Formula	Space group	System	Theory	Remark	Electrical resistivity in the T → 0 limit [μΩ·cm]	Specific residual resistivity of the defects ρ$_{0}$/c [μΩ cm per % of sites]
NiSi	Pnma	randomly placed In atoms on Si sites, 12.0 per 100 lattice sites, or 24% of the Si sites, atoms at rest, averaged over directions	r2SCAN + Kubo-Greenwood on PBEsol geometries	a cell changed shape, which a film might not allow	54.7	4.6